Calculated properties

At the revPBE level, Zr4Co7Ge6 [#229] (ε_[001] = -0.5%, uniaxial) shows a density of states within about 0.4 eV of the Fermi level of 0.549 states/eV per atom, an energy relative to the unstrained cell of 0.243 meV/atom and a uniaxial stress, positive in tension of -1.079 GPa.

According to r2SCAN, Li2VSe2 [#115] (P-4m2-type order, 67% pairs of dissimilar atoms) has a density of states within about 0.4 eV of the Fermi level of 0.297 states/eV per atom, a spin polarisation near the Fermi level of 97.87 % and a largest spin moment on one atom of 2.574 μB.

According to PBE, Sc2AlGa3P6 [#8] (P = 1.5 GPa) has a density of states within about 0.4 eV of the Fermi level of 0.291 states/eV per atom.

According to r2SCAN, Co3Ni5Ge2Si2 [#156] has a density of states within about 0.4 eV of the Fermi level of 0.663 states/eV per atom.

According to PBE, Ge3N2P2 [#6] (ε_biax = -2% in the (001) plane) has a density of states within about 0.4 eV of the Fermi level of 0.134 states/eV per atom and a mean in-plane stress, positive in tension of -3.634 GPa.

At the PBE+D3(BJ) level, SnZnO2 [P4mm] shows a density of states within about 0.4 eV of the Fermi level of 0.121 states/eV per atom.

According to PBE, TiTaO4 [#31] has a density of states within about 0.4 eV of the Fermi level of 0.468 states/eV per atom, a spin polarisation near the Fermi level of 36.72 % and a largest spin moment on one atom of 0.371 μB.

At the PBE level, PbGe2 [#187] (in the SnGe2 lattice) shows a density of states within about 0.4 eV of the Fermi level of 0.201 states/eV per atom.

According to LDA, Ta2TiCo9 [P-3m1] has a density of states within about 0.4 eV of the Fermi level of 1.237 states/eV per atom.

At the PBE level, MoPt2Si3 [#26] shows a density of states within about 0.4 eV of the Fermi level of 0.210 states/eV per atom.

According to LDA, TaNb7N8 [#42] has a density of states within about 0.4 eV of the Fermi level of 0.126 states/eV per atom.

At the r2SCAN level, CuNiSe2 [#156] (ε_biax = +2% in the (0001) plane) shows a density of states within about 0.4 eV of the Fermi level of 0.563 states/eV per atom, an energy relative to the unstrained cell of 7.164 meV/atom and a mean in-plane stress, positive in tension of 3.256 GPa.

At the PBE level, Mn4Ni3Pd [#229] shows a density of states within about 0.4 eV of the Fermi level of 0.700 states/eV per atom and a largest spin moment on one atom of 3.822 μB.

At the WC level, TaNbW2 [#12] (C2/m-type order, 67% pairs of dissimilar atoms) shows a density of states within about 0.4 eV of the Fermi level of 0.659 states/eV per atom.

According to WC, pyrite-type RuO2 has a density of states within about 0.4 eV of the Fermi level of 0.501 states/eV per atom.

At the PBEsol level, CuAl5 [P-3m1] shows a density of states within about 0.4 eV of the Fermi level of 0.366 states/eV per atom.

At the vdW-DF-cx level, TaMo3S8 [#187] ((0001) biaxial strain, ε∥ = +4.5%, ε⊥ = 0) shows a density of states within about 0.4 eV of the Fermi level of 0.198 states/eV per atom, an energy relative to the unstrained cell of 58.54 meV/atom and a mean in-plane stress, positive in tension of 10.61 GPa.

At the PBE+D3(BJ) level, SnW2MoS8 [P3m1] (-1% uniaxial strain along [11-20]) shows a density of states within about 0.4 eV of the Fermi level of 0.083 states/eV per atom, an energy relative to the unstrained cell of 1.190 meV/atom and a uniaxial stress, positive in tension of -1.916 GPa.

At the PBEsol level, WMoN2 [#187] (P-6m2-type order, 12% pairs of dissimilar atoms) shows a density of states within about 0.4 eV of the Fermi level of 0.461 states/eV per atom.

According to rev-vdW-DF2, TaW2MoSe8 [#25] (ε_biax = -1% in the (010) plane) has a density of states within about 0.4 eV of the Fermi level of 0.265 states/eV per atom.

According to PBEsol, Fe2PtPd [#25] (in the ferromagnetic phase) has a density of states within about 0.4 eV of the Fermi level of 0.833 states/eV per atom, a spin polarisation near the Fermi level of -45.57 % and a largest spin moment on one atom of 2.976 μB.

According to PBE, Ta3C2Si [#194] (ε_biax = -1.5% in the (0001) plane) has a density of states within about 0.4 eV of the Fermi level of 0.431 states/eV per atom.

According to r2SCAN+rVV10, Co2Ni3CuAl6 [#8] has a density of states within about 0.4 eV of the Fermi level of 0.499 states/eV per atom.

At the optB88-vdW level, Hf2Ni3Si4 [#64] (ε_biax = +1% in the (001) plane) shows a density of states within about 0.4 eV of the Fermi level of 0.417 states/eV per atom, an energy relative to the unstrained cell of 2.672 meV/atom and a mean in-plane stress, positive in tension of 2.907 GPa.